Computed values

Within rev-vdW-DF2, an interstitial N atom in the subsurface layers of the Al/Ni-terminated NiAl(110) slab (1.4 N/nm², most stable site at a depth of 2.15–4.3 Å) (remark: this method missed its lab check on pure metals) is found to have a formation energy of absorbed N from gas-phase NH$_3$ with 3/2 H$_2$(g) as by-product (negative means exothermic) of 1.94 eV and a ΔE vs. N(ads) of 1.48 eV.

Within rev-vdW-DF2, Al(acac)(CH3)2 adsorbed on Al-terminated RuAl(100) (acac: acetylacetonate) (remark: this method missed its lab check) is found to have a ΔE$_{ads}$ (negative for stable adsorption) of -2.65 eV and a formation energy relative to Al(s), CH$_4$(g), H$_2$O(g) and H$_2$(g) of 2.03 eV.